We ran r2SCAN+rVV10 on the reaction N-H* + Si(nBu)(OH)3 → N-Si(nBu)(OH)2* + H2O (Si(nBu)(OH)3 = butyltrihydroxysilane) on non-crystalline Si3N4 with 4.3 surface NH2 and 4.3 surface NH per square nanometer (A = 1.16 nm² per cell) (remark: its edge-sharing tetrahedra may be unusually reactive; one patch of a glass that a learned potential made; the slab has a lower form) and found that its newly formed Si-N bond length in the product is 1.72 Å and its newly formed H-N bond length in the product is 1.01 Å.
When the reaction Si-H* + SiH3(NSi2H6) → Si-NSi2H6* + SiH4 on Si(100)-(2×1):H with one H per dimer atom (A = 1.18 nm² per cell) is calculated with r2SCAN+rVV10, the newly formed Si-N bond length in the product is 1.75 Å.